Computed values

wurtzite CoO(0001) with 5.7 bridging OH per nm² (a model of cobalt's native oxide), reaction HfCl4 → HfCl3* + Cl* at a full inhibitor layer of 3-hexyne (bound by hexyne + H* → C6H11*; 2.8 per nm²), 1.40 nm² cell, gas at 10 Pa by transition-state theory on r²SCAN+rVV10 (remark: not checked against measurements; from a constrained structure, not a true saddle; the top may be a constrained point on the way into the layer; the top of the way in, as none of the reaction's own was located; with estimated vibrations) => log10 of the prefactor of the reaction from the adsorbed state in s⁻¹ (250 °C) 12.1, log10 of the rate constant of the reaction from the adsorbed state in s⁻¹ (250 °C) 6.3
Ru (0001), bare, reaction [C6H4FN]H* + Ru(EtCp)2 → [C6H4FN]Ru(EtCp)* + EtCpH (Ru(EtCp)2 = bis(ethylcyclopentadienyl)ruthenium) at a full inhibitor layer of FC6H4NH2 (bound by FC6H4NH2 → C6H5NF* + ½ H2; 2.5 per nm²), less one molecule per cell,, surface cell area 1.57 nm², p = 10 Pa by transition-state theory on r²SCAN+rVV10 (remark: not checked against measurements; with estimated vibrations) => log10 of the prefactor of the reaction from the adsorbed state in s⁻¹ (250 °C) 12.8, log10 of the rate constant of the reaction from the adsorbed state in s⁻¹ (250 °C) -12.6